Computed values

Formula & Symmetry & Theory & Remark & Result \\
\hline
intermetallic Fe3Co4 & Cm & r²SCAN & - & ħω_p 6.96 eV; root-mean-square Fermi velocity 5.71 ×10⁵ m/s; bulk resistivity × electron mean free path 8.09 ×10⁻¹⁶ Ω m²; lowest Drude plasma frequency 6.87 eV; ωp,max 7.10 eV; resistivity × MFP along the best axis 7.49 ×10⁻¹⁶ Ω m² \\
intermetallic La4Rh3Ga & Pmm2 & r²SCAN & - & perceptual lightness L* 79; colour parameter a* 0.00; b* 3; CIELAB chroma C* 3 \\
Na2AlBr5 (sodium aluminum bromide) & Cmcm & HSE06 & - & calculated energy band gap 4.11 eV \\
intermetallic La2Rh2Cd & P4/mbm & r²SCAN & - & bulk modulus K 81 GPa \\
MgZr4C3 (magnesium zirconium carbide) & R-3m & r²SCAN & - & ħω_p 2.64 eV; root-mean-square Fermi velocity 3.92 ×10⁵ m/s; bulk resistivity × electron mean free path 29.7 ×10⁻¹⁶ Ω m²; lowest Drude plasma frequency 2.16 eV; ωp,max 2.85 eV; resistivity × MFP along the best axis 25.8 ×10⁻¹⁶ Ω m² \\
NiTiWO6 & P-31c & r²SCAN+U & - & electron effective mass in the ab plane 3.7 m_0; conduction-band effective mass along c 3.0 m_0 \\
TbFe2Si2 (terbium iron silicide) & I4/mmm & r²SCAN & - & TC (4f magnetic moments excluded) 964 K; TMF (4f moments excluded) 1590 K; Curie-Weiss temperature ΘCW (4f moments not included) 1590 K; bandwidth of the spin-wave dispersion 711 meV \\
intermetallic Mn4Co3Pt & Pmmm & r²SCAN & - & interband ε2 averaged over 800–2500 nm 22 \\
Sc3Ir7B2 (scandium iridium boride) & Cmmm & r²SCAN & - & interband imaginary permittivity ε″ at 3 eV 19; interband imaginary permittivity ε″ at 5 eV 12 \\
HoKP4O12 & C2/c & r²SCAN & 4f levels left out & calculated energy band gap 6.30 eV \\
In3Ga5 & P4/mmm & r²SCAN & - & distance between nearest gallium atoms 2.88 Å; distance between nearest indium atoms 3.15 Å \\
AuRu(PO4)2 & P-1 & HSE06 & - & calculated energy band gap 1.82 eV \\
Pd4Ag3Te (palladium silver telluride) & I4/mmm & r²SCAN & elastically unstable & elastic constant C11 207 GPa; elastic constant C12 58.9 GPa; elastic constant C13 123 GPa; elastic constant C33 143 GPa; elastic constant C44 48.2 GPa; elastic constant C66 -3.0 GPa \\
TaMoO4 & Cmmm & HSE06 & - & calculated direct band gap 1.57 eV \\
CaCm2H8 & Immm & r²SCAN & - & total moment μ_tot 0.00 μB per formula unit \\
Ag5Bi2Br12 (silver bismuth bromide) & P-1 & r²SCAN+rVV10 & - & bromine 4p band centre (filled states only, Fermi level at zero) -2.66 eV \\
CaIr4B4 (calcium iridium boride) & P42/nmc & r²SCAN & - & perceptual lightness L* 77; colour parameter a* 2; b* -1; CIELAB chroma C* 2 \\
Sr6CaZrB6O18 & R-3 & r²SCAN & - & G-modulus 42.1 GPa; Young modulus 104 GPa; Poisson ratio (ν) 0.24; density ρ 4.11 g/cm3; modulus of hydrostatic compression 65.4 GPa; universal anisotropy factor AU 0.30 \\
C12H8O4 & C2/c & r²SCAN+rVV10 & - & average C Bader charge 0.26 e; average H Bader charge 0.22 e; average O Bader charge -1.23 e \\
LaPtGe2 (lanthanum platinum germanide) & Immm & r²SCAN & - & perceptual lightness L* 74; colour parameter a* 0.00; b* 0.00; CIELAB chroma C* 0.00 \\
FePdF6 (iron palladium fluoride) & R-3 & r²SCAN+U & - & bulk modulus K 35 GPa \\
Ra6TeS5 & C2/m & r²SCAN+rVV10 & - & calculated direct band gap 2.47 eV; bandgap calculated with spin–orbit coupling (SOC) 2.28 eV \\
LiAcS2O8 & P-3m1 & r²SCAN & - & mean atoms-in-molecules (AIM) basin volume for Li 3.1 Å³; mean atoms-in-molecules (AIM) basin volume for Ac 20.8 Å³; mean atoms-in-molecules (AIM) basin volume for S 3.4 Å³; mean atoms-in-molecules (AIM) basin volume for O 15.7 Å³ \\
Ag5Se2F2 & C2/m & r²SCAN & - & electric field gradient (EFG) Vzz at selenium nuclei 3.85 ×10²¹ V/m²; Se-site field-gradient asymmetry parameter 0.34; electric field gradient (EFG) Vzz at fluorine nuclei 2.10 ×10²¹ V/m²; F-site field-gradient asymmetry parameter 0.40 \\